harmonic transition-state theory on rev-vdW-DF2 run on step in which adsorbed NH3 and adsorbed Cl react to give adsorbed NH2 and adsorbed HCl on Mo(110) (remark: this method missed its lab check on barriers; probably too high; only an estimate, as no saddle converged) finished: log10 of the forward rate constant in s⁻¹ (200 °C, per site at unit coverages) = -4.1, log10 of the forward rate constant in s⁻¹ (300 °C, per site at unit coverages) = -1.0, log10 of the forward rate constant in s⁻¹ (400 °C, per site at unit coverages) = 1.2, log10 of the backward rate constant in s⁻¹ (300 °C, per site at unit coverages) = 11.7
harmonic transition-state theory on optB88-vdW//rev-vdW-DF2 run on CO2(ads) → CO(ads) + O(ads) on Si-terminated PtSi(011) (axes b < a < c) (remark: the same calculation in rev-vdW-DF2 missed its lab check on barriers) finished: log10 of the forward rate constant in s⁻¹ (200 °C) = 10.8, log10 of the forward rate constant in s⁻¹ (300 °C) = 11.3, log10 of the forward rate constant in s⁻¹ (400 °C) = 11.7, log10 of the reaction probability per collision from the gas (300 °C) = -0.4
harmonic transition-state theory on rev-vdW-DF2 run on the reaction Ru(EtCp)2* → Ru(cyclo[C(CHCH3)CHCHCHCH])(EtCp)* + H* on Ru(10-11) (remark: this method missed its lab check on barriers) finished: log10 of the forward rate constant in s⁻¹ (200 °C) = 10.3, log10 of the forward rate constant in s⁻¹ (300 °C) = 10.8, log10 of the forward rate constant in s⁻¹ (400 °C) = 11.1, log10 of the backward rate constant in s⁻¹ (300 °C, per site at unit coverages) = -15.4, log10 of the reaction probability per collision from the gas (300 °C) = 0.0
harmonic transition-state theory on optB88-vdW//rev-vdW-DF2 run on the reaction Zn(iPr-amd)(C2H5)* → Zn(C2H5)* + iPr-amd* on Cu(111), iPr-amd: N,N'-diisopropylacetamidinate (remark: the same calculation in rev-vdW-DF2 missed its lab check on barriers) finished: log10 of the forward rate constant in s⁻¹ (200 °C) = 12.7, log10 of the forward rate constant in s⁻¹ (300 °C) = 12.7, log10 of the forward rate constant in s⁻¹ (400 °C) = 12.7, log10 of the backward rate constant in s⁻¹ (300 °C, per site at unit coverages) = 10.2, log10 of the reaction probability per collision from the gas (300 °C) = 0.0
harmonic transition-state theory on RPBE//rev-vdW-DF2 run on surface reaction HI* + O* → OH* + I* on the Al/Co-terminated CoAl(110) surface (remark: no saddle was found on the path) finished: log10 of the forward rate constant in s⁻¹ (200 °C, per site at unit coverages) = 11.8, log10 of the forward rate constant in s⁻¹ (300 °C, per site at unit coverages) = 12.2, log10 of the forward rate constant in s⁻¹ (400 °C, per site at unit coverages) = 12.4, log10 of the backward rate constant in s⁻¹ (300 °C, per site at unit coverages) = 0.4
harmonic transition-state theory on RPBE//rev-vdW-DF2 run on the reaction (EtCp)* + O* → cyclo[C(CHCH3)CHCHCHCH]* + OH* on Rh(211) finished: log10 of the forward rate constant in s⁻¹ (200 °C, per site at unit coverages) = -1.0, log10 of the forward rate constant in s⁻¹ (300 °C, per site at unit coverages) = 1.3, log10 of the forward rate constant in s⁻¹ (400 °C, per site at unit coverages) = 3.0, log10 of the backward rate constant in s⁻¹ (300 °C, per site at unit coverages) = -0.2
harmonic transition-state theory on r²SCAN+rVV10//rev-vdW-DF2 run on the reaction SiF3I* → SiF2I* + F* on Si-terminated TaSi2(10-12) (remark: the same calculation in rev-vdW-DF2 missed its lab check on barriers; a lower path, on which other bonds change too, may exist) finished: log10 of the forward rate constant in s⁻¹ (200 °C) = 3.6, log10 of the forward rate constant in s⁻¹ (300 °C) = 5.1, log10 of the forward rate constant in s⁻¹ (400 °C) = 6.2, log10 of the backward rate constant in s⁻¹ (300 °C, per site at unit coverages) = 0.5, log10 of the reaction probability per collision from the gas (300 °C) = -8.2
harmonic transition-state theory on RPBE//rev-vdW-DF2 run on CH3C(CH3)NH* → CH3C(CH3)N* + H* on the N-terminated ε-TaN(10-11) surface finished: log10 of the forward rate constant in s⁻¹ (200 °C) = 2.3, log10 of the forward rate constant in s⁻¹ (300 °C) = 4.3, log10 of the forward rate constant in s⁻¹ (400 °C) = 5.7, log10 of the backward rate constant in s⁻¹ (300 °C, per site at unit coverages) = -2.7, log10 of the reaction probability per collision from the gas (300 °C) = -1.0